* gaseous trichloro(methyl)silane (SiMeCl3), Cl atom (bonded to Si; one of 3 alike), isolated molecule: r²SCAN on r²SCAN+rVV10 geometries Bader charge of Cl (ground state) -0.75 e, Bader charge of Cl (with the core hole, counting its charge) 0.04 e
* unsupported (101) nanosheet comprising 8 cationic layers of orthorhombic Pca21-Hf₀.₅Zr₀.₅O₂, polar axis c, Hf and Zr in alternate planes, 1×2 cell, with 3 × (OH⁻ added on the positive face and H⁺ added on the negative face) per 74 Å² cell: r²SCAN+rVV10 (remark: not checked against measurements) mean bond length in cation layer 7 (counted from the polarization's positive face) 2.131 Å, mean bond length in cation layer 8 (counted from the polarization's positive face) 2.075 Å
* WAl4 in Cm, r2SCAN structure, axes c < a < b: r²SCAN with spin–orbit coupling product ρλ of resistivity and mean free path (constant mean free path, from the conductivity's mean over directions) 35.4 ×10⁻¹⁶ Ω m²
* a shorted capacitor of wurtzite Ga0.67Sc0.33N (0001) between N-ended WN(0001) electrodes, 8 cation planes thick, ordered alloy with zigzag chains of the rarer cation, NiAs-type WN strained to fit the film, abrupt single-domain model: PBEsol on r²SCAN+rVV10 geometries (remark: the same calculation in r2SCAN+rVV10 missed its lab check; an electrode reconstructed; includes any change in the interface's bonding) change in the electron barrier on polarization switching (pointing away from the electrode minus toward it) 0.44 eV
* [Co(OH)₄(H₂O)₂]− in water, octahedral, singlet: ωB97M-V/SMD//B3LYP-D4 with no outer waters HOMO energy -9.471 eV, LUMO energy (may be a diffuse state) 0.800 eV, continuum solvation energy -356.6 kJ/mol, dipole moment (about the center of mass) 4.70 D
* the reaction Ni(EtCp)* → Ni(cyclo[C(CHCH3)CHCHCHCH])* + H* on Ni(111): harmonic transition-state theory on RPBE//rev-vdW-DF2 log10 of the forward rate constant in s⁻¹ (200 °C) 2.5, log10 of the forward rate constant in s⁻¹ (300 °C) 4.2, log10 of the forward rate constant in s⁻¹ (400 °C) 5.5, log10 of the backward rate constant in s⁻¹ (300 °C, per site at unit coverages) 11.4
* unsupported (101) nanosheet comprising 8 cationic layers of orthorhombic Pca21-ZrO₂, polar axis c, with 2 H2O taken up on each face and 1 × (H⁺ taken off on the positive face and H⁺ added on the negative face) per 37 Å² cell: LDA on r²SCAN+rVV10 geometries (remark: not checked against measurements) surface energy (mean of both faces, relative to the crystal and free H2O at 0 K) 0.13 J/m², energy relative to the bulk monoclinic (P21/c) phase and free H2O at 0 K 77.7 meV per cation, energy of the crystal that it was cut from relative to the bulk monoclinic (P21/c) phase 40.1 meV per cation, energy change from the bare film (per cell, taking up H2O, negative if favorable) -8.762 eV
* amorphous Ga-Zn-O with Ga:Zn = 5:1, Ga atom (bonded to 4 O; 3.60 Å from the defect) at interstitial H (charge +1; as a hydroxyl; nearest metals Ga at 2.3 Å, Ga at 2.4 Å, Ga at 2.5 Å, Ga at 2.5 Å and Ga at 3.1 Å): HSE06 on r²SCAN geometries (remark: such values missed their lab check; a learned potential made the glass) quadrupole coupling C_Q of ⁷¹Ga -14.7 MHz
* gaseous HfCpCl2⁺, singlet, cation of: dichloro(cyclopentadienyl)hafnium: ωB97X-D3(BJ) shortest Hf-C distance (center to ligand) 2.421 Å, longest Hf-C distance (center to ligand) 2.448 Å, Hf-Cl distance (center to ligand) 2.297 Å, Cl-Hf-Cl angle 116 degrees, Cl-Hf-Cp angle 121 degrees
* dried amorphous SiO₂ substrate with exposed, strained silicon sites and 1.4 × 10¹⁴ free OH groups per cm², C atom (in C5H13AlO; bonded to H, O and 2 C) of reacted AlMe2(OiPr) (inserted into a surface Si-O bond), coverage 0.69 per nm²: r²SCAN ΔSCF on r²SCAN+rVV10 geometries (remark: its lab check passed, but had no case like this; one small patch, and a learned potential made the glass; the surface is metastable, as it has a lower form; other products may be lower) core-level C 1s binding energy (from the vacuum level of the adsorbate-free surface, calibrated to one measured line) 293.21 eV
* gas-phase reaction BiMe2(SMe) → BiMe2 + SMe: a collision-limit estimate on r²SCAN-D4//PBE0-D3(BJ) (remark: not checked against measurements) log10 of an upper bound on the high-pressure rate constant in s⁻¹ (200 °C) -5.5, log10 of an upper bound on the high-pressure rate constant in s⁻¹ (300 °C) -1.4, log10 of an upper bound on the high-pressure rate constant in s⁻¹ (400 °C) 1.5
* amorphous multicomponent oxide with In, Ga and Zn cations in a mole ratio of 1:1:2, Zn atom (neighbours O at 1.87, 1.87 and 2.07 Å; H at 1.81 Å; nearest metal In at 2.93 Å; 1.81 Å from the defect) at an O vacancy holding one H (charge +1; as H on metal; the missing O was bonded to 3 In and 1 Zn; nearest metals Zn at 1.9 Å, In at 2.2 Å, In at 2.3 Å, In at 2.7 Å and Zn at 3.6 Å): LAK on r²SCAN geometries (remark: such values missed their lab check; a learned potential made the glass; includes a lasting rearrangement of the glass) quadrupole coupling C_Q of ⁶⁷Zn -40.2 MHz, field-gradient asymmetry η 0.77
* gas-phase reaction GeMe3(OPh) → GeMe3 + OPh: PBE0-D3(BJ) Ge-O distance to the leaving ligand in the reactant 1.813 Å, total Wiberg-Mayer bond order to the leaving ligand 0.70, relaxed force constant of the bond that breaks 308 N/m, Bader charge on the leaving ligand in the reactant -0.70 e, electronic dissociation energy to unrelaxed fragments 356 kJ/mol
* oxygen vacancy (V_O) in amorphous indium gallium zinc oxide with In:Ga:Zn = 2:1:3, 162-atom sample no. 1: HSE (remark: a learned potential made the glass; not checked against measurements; the RPA puts such levels lower in energy) transition level below conduction band (+2/0, between each charge's most stable site) -0.65 eV
* GaN (wurtzite), Mg content 8.33% and Ti content 8.33% of cation sites, (0001) film at 0% biaxial strain, one quasi-random Ga40Mg4Ti4N48 cell: DFT-LDA (remark: the same calculation in r2SCAN+rVV10 missed its lab check) optical permittivity perpendicular to c 5.96, optical permittivity along c 6.25
* O-deficient site (V_O) with 2 H added, close to the a-HfO₂/a-In₂O₃ interface, 6.5 Å into the amorphous In2O3 from interface 1: r²SCAN (remark: one site in one model; shallow levels aren't counted; the passivant doesn't stay bonded at the defect; a nearby site is lower; a lower state of another sort isn't counted; includes a wider rearrangement of the stack) stable charge across the gap of amorphous In2O3 4 e